acid hydrolysis of the Si–O bond in the low-k organosilicate cluster model Si(CH3)3-OSiH3 by aqueous H3O⁺, direct reaction in 1 M etchant without forming an adduct, 3 extra explicit solvent waters; ωB97M-V/SMD//B3LYP-D4 (remark: this method missed its lab check; probably too high, as the hydronium must stay beside the bond); largest free energy barrier at 25 °C measured from the reactants or any preceding minimum 93.3 kJ mol⁻¹; log10(k_Eyring/s⁻¹) per bond at 25 °C with 1 mol/L etchant -3.6; decimal logarithm of the second-order Eyring rate coefficient per bond in dm³ mol⁻¹ s⁻¹ at 25 °C and infinite dilution -3.6
rupture of the Si–Cl bond of the post-halogen-etch silicon model cluster Si(SiH3)3–Cl by HF(aq), 3 additional explicit water molecules, 1 M etchant, associative mechanism; r2SCAN-D4/SMD//B3LYP-D4 (remark: this method missed its lab check; rough, as its top isn't a saddle; a lower path may exist); largest free energy barrier at 25 °C measured from the reactants or any preceding minimum 63.9 kJ mol⁻¹; log10(k_Eyring/s⁻¹) per bond at 25 °C with 1 mol/L etchant 1.6
Si–N bond cleavage by aqueous HF2⁻ in the silicon nitride cluster model Si(NH2)2F-NHSiH3, 2 additional H2O treated explicitly, etchant at 1 mol dm⁻³, associative route as a second alternative to the lowest found; ωB97M-V/SMD//B3LYP-D4 (remark: this method missed its lab check; ωB97M-V's Si-N barriers are far below those from measured etch rates); largest free energy barrier at 25 °C measured from the reactants or any preceding minimum 67.6 kJ mol⁻¹
aqueous cleavage of the Zn-O bond of Zn(OH)(H2O)2-OGa(OH)2(H2O) (a cluster model of an oxide of In, Ga, Zn or Sn, such as IGZO or ITO) by H2O2 (keeping its O-O bond), extra explicit waters: 3, etchant: 1 M, path: new group binds to the metal first; ωB97M-V/SMD//B3LYP-D4 (remark: this method missed its lab check; the metal has fewer neighbors than in many solids, so may react far more easily than its film; the metal may hold too few waters; ωB97M-V's barriers on metals are below measured ones; forms with a further bridge, which can be much lower, were left out); largest free energy barrier at 25 °C measured from the reactants or any preceding minimum 20.1 kJ mol⁻¹; log10(k_Eyring/s⁻¹) per bond at 25 °C with 1 mol/L etchant 9.3
wet-etch step in which aqueous HF2⁻ breaks the B-O bond of the B2O3 cluster model B(OH)2-OB(OH)2, 3 additional explicit water molecules, 1 M etchant, associative mechanism; PBE0-D3(BJ)/SMD//B3LYP-D4 (remark: this method missed its lab check); largest free energy barrier at 25 °C measured from the reactants or any preceding minimum 49.8 kJ mol⁻¹; log10(k_Eyring/s⁻¹) per bond at 25 °C with 1 mol/L etchant 4.1
aqueous cleavage of the Si-Si bond of Si(OSiH3)3-SiH3 (a cluster model of silicon under its native oxide) by HF, 3 additional explicit water molecules, 1 M etchant, associative mechanism; ωB97M-V/SMD//B3LYP-D4 (remark: this method missed its lab check); largest free energy barrier at 25 °C measured from the reactants or any preceding minimum 99.8 kJ mol⁻¹; log10(k_Eyring/s⁻¹) per bond at 25 °C with 1 mol/L etchant -4.7; decimal logarithm of the second-order Eyring rate coefficient per bond in dm³ mol⁻¹ s⁻¹ at 25 °C and infinite dilution -4.7
the aqueous cleavage of the Ta-O bond of TaO(OH)2-OTaO(OH)2 (a cluster model of Ta2O5) by F⁻, 3 further explicit waters, etchant at 1 mol/L, an alternative to the lowest path found, a path on which the metal first binds the new group; ωB97M-V/SMD//B3LYP-D4 (remark: this method missed its lab check; the metal has fewer neighbors than in many solids, so may react far more easily than its film; the metal may hold too few waters; ωB97M-V's barriers on metals are below measured ones; forms with a further bridge, which can be much lower, were left out); largest free energy barrier at 25 °C measured from the reactants or any preceding minimum 58.7 kJ mol⁻¹
aqueous cleavage of the Si-O bond of Si(OH)3-OC2H5 (a cluster model of deposited SiO2) by acid hydrolysis with H3O⁺, 3 additional explicit water molecules, 1 M etchant, associative mechanism; PBE0-D3(BJ)/SMD//B3LYP-D4 (remark: this method missed its lab check; probably too high, as the hydronium must stay beside the bond); largest free energy barrier at 25 °C measured from the reactants or any preceding minimum 69.2 kJ mol⁻¹; log10(k_Eyring/s⁻¹) per bond at 25 °C with 1 mol/L etchant 0.7
the aqueous cleavage of the Si-Si bond of SiH(OSiH3)(SiH3)-SiH3 (a cluster model of silicon's native oxide) by OH⁻, 3 further explicit waters, etchant at 1 mol/L, associative path; ωB97M-V/SMD//B3LYP-D4 (remark: this method missed its lab check; rough, as its top isn't a saddle); largest free energy barrier at 25 °C measured from the reactants or any preceding minimum 33.2 kJ mol⁻¹; log10(k_Eyring/s⁻¹) per bond at 25 °C with 1 mol/L etchant 7.0
Ge–O bond cleavage in Ge(OH)2F-OGe(OH)3 (a cluster model of GeO2) by F⁻ in aqueous solution, 3 additional explicit water molecules, 1 M etchant, associative mechanism; ωB97M-V/C-PCM//B3LYP-D4 (remark: this method missed its lab check); largest free energy barrier at 25 °C measured from the reactants or any preceding minimum 50.4 kJ mol⁻¹; log10(k_Eyring/s⁻¹) per bond at 25 °C with 1 mol/L etchant 4.0
aqueous cleavage of the Si-N bond of Si(OSi(OH)3)(OH)2-NHSiH3 (a cluster model of nitride with silica on it) by HF with H3O⁺, 1 M pre-complexed etchant, +3 explicit H2O, associative route; ωB97M-V/SMD//B3LYP-D4 (remark: this method missed its lab check; ωB97M-V's Si-N barriers are far below those from measured etch rates); largest free energy barrier at 25 °C measured from the reactants or any preceding minimum 26.6 kJ mol⁻¹; log10(k_Eyring/s⁻¹) per bond at 25 °C with 1 mol/L pre-associated etchant 8.1
the aqueous cleavage of the Si-O bond of Si(OH)3-OCH3 (a cluster model of deposited SiO2) by water, 3 further explicit waters, in pure water, an alternative to the lowest path found, associative path; LC-ωPBE-D3(BJ)/SMD//B3LYP-D4 (remark: this method missed its lab check); largest free energy barrier at 25 °C measured from the reactants or any preceding minimum 90.1 kJ mol⁻¹